Formula, Symmetry, System, Method, Remark, Result
tetragonal ordered Zr0.5Ti0.5, P4/mmm, -, EAM (force field), -, mixing energy relative to Zr and Ti in the Fm-3m structure -108.8 meV atom⁻¹
trigonal ordered NbMoS0.5Se3.5, P3m1, -, rev-vdW-DF2, doubtful: it includes the strain energy of another functional's geometry, ΔHf -0.8 eV per atom
trigonal ordered In0.5Ga0.5P0.5As0.5, P3m1, -, PBEsol, -, bulk modulus K 67 GPa
rhombohedral LaInTe2, R3m, -, vdW-DF, -, electron effective mass 0.77 m_e
Zr2TaSi2, P4/mbm, -, PET-OMat-S (machine-learned potential), without LO-TO splitting, highest Γ-point phonon frequency 429 cm-1
tetragonal FePt2Ni, P4/mmm, -, PBEsol+DMFT, -, highest long-lived on-site d-electron moment in the paramagnetic (PM) phase 2.814 μ_B; largest instantaneous d-shell magnetic moment 2.978 μ_B
tetragonal ordered Zr0.5Ti0.5PtSi, P-4m2, -, HSE06, -, calculated energy band gap 1.7 eV
tetragonal InSn, P4/mmm, at a pressure of 4 GPa, optB88-vdW, without LO-TO splitting, highest Γ-point phonon frequency 103 cm-1